| Formula | System | Functional | Remark | Result |
|---|---|---|---|---|
| Pca2_1 Hf0.5Zr0.5O2 (001) slab in vacuum (6 cation layers) | polar axis c, Hf and Zr in alternate planes, 1×2 cell, with 2 × (OH⁻ added on the positive face and H⁺ added on the negative face), doped with 2 N for O and 1 O vacancy per 53 Å² cell, dopants in the outermost cation layer at the polarization's negative face | r2SCAN on r2SCAN+rVV10 geometries | the same calculation in r2SCAN+rVV10 missed its lab check; includes a lasting rearrangement of the host; includes the doped film's leaving its phase with the dopants in the middle | segregation energy (mid-slab reference, negative values favourable) -0.646 eV per N |
| S substituting for Al at the (211) twin boundary in θ-CuAl2 | solute coverage 2.71 atoms/nm² | LAK + Landauer transport | the same calculation in r2SCAN missed its lab check on pure metals' clean boundaries; may include another fault beside the boundary; may not be converged | excess specific resistance relative to the clean boundary 0.3 fΩ m²; RA 1.25 fΩ m²; average electron reflection coefficient 53.8 %; Landauer conductance per unit area 0.4310 ×10¹⁵ S/m² |
| isolated Si⁰–Ni⁰ atom pair | Ni → Si (at rest), vs. E_lab, classical scattering on the repulsive part of V(r), lowest state found | scalar-relativistic r2SCAN | not checked against measurements | nuclear stopping cross-section ε_n at an incident energy of 309 eV 378 eV Å²; nuclear stopping cross-section ε_n at an incident energy of 927 eV 701 eV Å²; nuclear stopping cross-section ε_n at an incident energy of 3090 eV 1170 eV Å²; nuclear stopping cross-section ε_n at an incident energy of 9270 eV 1620 eV Å² |
| structural model 2 of SiO2 on (001)-oriented Si | O atom (bonded to 2 Si at 1.61 to 1.62 Å with an angle of 133°; 2.2 Å from the defect's centre; 5.2 Å into the amorphous SiO2 from the interface) at an O vacancy (charge 0; 3.9 Å into the amorphous SiO2 from the interface) in a stack | r2SCAN ΔSCF on HSE06 geometries | atoms' shifts narrowly missed their lab check; one small model of the interface | defect-induced shift in the O 1s binding energy of the same atom -0.14 eV |